Crystal  Symmetry  Case  Functional  Result
Nd2Ni2In  P4/mbm, tetragonal  -  DFT (r2SCAN)  formation energy from the elements -0.44 eV/atom
ZnBeSe2  Pmn2_1, orthorhombic  -  the study of doping limits (r²SCAN, against HSE06's band edges)  depth of the n-type pinning level below the bottom of the conduction band 1.01 eV
V2Ga  P4/nmm, tetragonal  -  DFT (r2SCAN)  K0 119 GPa
In5O5(OH)Cl4  P2_1/m, monoclinic  -  r²SCAN+rVV10  formation energy from the elements -1.66 eV/atom
Co4GaGeAs2  Pm, monoclinic  -  r²SCAN+rVV10  formation energy from the elements -0.17 eV/atom
aeschynite-type CaTa2O6  -  ion: Mn2+  r²SCAN+U, scaled to measurement  Mn²⁺ luminescence energy from r2SCAN+U 2.28 eV
Y5Ag2Bi  I4/mcm  -  DFT (PBEsol)  shear modulus 23 GPa; tensile modulus 62 GPa
(001)-oriented HfWSi surface  Pnma, orthorhombic  -  DFT (r2SCAN)  surface formation energy 2.67 J m-2
Ba4Sr4Y4Al3SiO17N2F  P1  -  DFT (r2SCAN)  K0 113 GPa
(101)-oriented IrPt3Si2 surface  Pmn2_1, orthorhombic  -  DFT (r2SCAN)  surface formation energy 1.87 J m-2
Na2Sr4Zn5Si5  R3m, rhombohedral  -  r²SCAN+rVV10  formation energy from the elements -0.41 eV/atom
Ca3Mg5F16  P2/c, monoclinic  -  r²SCAN+rVV10  formation energy from the elements -4.01 eV/atom